At the BEEF-vdW level, the titanium niobium silicide TiNbSi4 [C2/m] shows a density of states within about 0.4 eV of the Fermi energy of 0.421 states/eV per atom.
According to DFT (LDA), Ni3Sb2As2 [P2_1/c] has a density of states within about 0.4 eV of the Fermi energy of 0.526 states/eV per atom.
According to MGGAC, Au substituting for Ge in A15 Nb3Ge [Pm-3n] (1 in 8) has a density of states within about 0.4 eV of the Fermi energy of 0.997 states/eV per atom.
At the DFT (LDA) level, substitutional As on the Cu site (As(Cu)) in infinite-layer SrCuO2 (1-in-8 replacement) shows a density of states within about 0.4 eV of the Fermi energy of 0.208 states/eV per atom.
At the HISS level, a neutral vanadium monovacancy (v(V)) (site 2 of 5) in V14MoIr intermetallic [P4/mmm] (supercell size: 32 atoms) shows a density of states within about 0.4 eV of the Fermi energy of 0.882 states/eV per atom.
According to DFT-HSE06, HfPd3Ga2 intermetallic [P-3m1] has a density of states within about 0.4 eV of the Fermi energy of 0.345 states/eV per atom.
At the BEEF-vdW level, a neutral Sc monovacancy (V(Sc)) in Sc2Pd2Ag intermetallic [P4/mbm] (supercell size: 30 atoms) shows a density of states within about 0.4 eV of the Fermi energy of 0.614 states/eV per atom.
According to DFT-r2SCAN, substitutional Sb on the Ge site (Sb(Ge)) (site 4 of 5) in Ge5Si3C6 [Cm] (1-in-15 replacement) has a density of states within about 0.4 eV of the Fermi energy of 0.138 states/eV per atom.
According to DFT-r2SCAN, a neutral Ti-on-Pd antisite in TiCoPdGa [I-4m2] (32-atom cell) has a density of states within about 0.4 eV of the Fermi energy of 0.532 states/eV per atom.
At the DFT-r2SCAN level, a neutral O vacancy (site 2 of 3) in RhAgP2O8 [C2/m] (36-atom cell) shows a density of states within about 0.4 eV of the Fermi energy of 0.403 states/eV per atom, a spin polarization ratio near the Fermi energy of -20.04 %, a M_tot per cell of 1.931 Bohr magnetons and a highest spin moment of any atom of 0.431 Bohr magnetons.
At the DFT-r2SCAN level, Hf2Zr2Zn2In5 intermetallic [Pm] shows a density of states within about 0.4 eV of the Fermi energy of 0.378 states/eV per atom, a Voigt–Reuss–Hill shear modulus of 58.81 GPa, a Hill Young's modulus E_H of 147.5 GPa, an excess enthalpy over a mechanical mixture of P2/m Zr4Zn2In5 and P2/m Hf4Zn2In5 of 0.200 meV/atom, a Poisson's ratio from the Hill-averaged bulk and shear moduli of 0.254 and a longitudinal wave speed c_L in a polycrystal of 4.423 km/s.
According to optB88-vdW, substitutional Cl on the Se site (Cl(Se)) (site 1 of 4) in TaSe2 (tantalum(IV) selenide) [P-6m2] (1-in-24 replacement) has a density of states within about 0.4 eV of the Fermi energy of 0.651 states/eV per atom.
At the MS-B86bl level, NbB2 (niobium diboride) [P6_3/mmc] shows a density of states within about 0.4 eV of the Fermi energy of 0.117 states/eV per atom.
According to DFT-HSE06, B substituting for C (site 2 of 2) in Nb7C3N4 [P-6m2] (11.1% B) has a density of states within about 0.4 eV of the Fermi energy of 0.371 states/eV per atom.
According to DFT-PBEsol, a neutral Mg monovacancy (V(Mg)) in MgZrPdZn intermetallic [F-43m] (supercell size: 32 atoms) has a density of states within about 0.4 eV of the Fermi energy of 0.528 states/eV per atom.
According to DFT (LDA), substitutional Nb on the Ti site (Nb(Ti)) in zirconium titanium nitride Zr5Ti2N7 [I4/mmm] (25% Nb doping) has a density of states within about 0.4 eV of the Fermi energy of 0.396 states/eV per atom.